Computed values

According to PBEsol, Y$_{3}$RuGa$_{3}$Ge$_{2}$ (yttrium ruthenium gallium germanide) (P$\bar{6}$2m, no. 189) has a volume per atom of 19.2 Å3/atom. According to PBEsol, In3P2As (C2) has a volume per atom of 26.3 Å3/atom.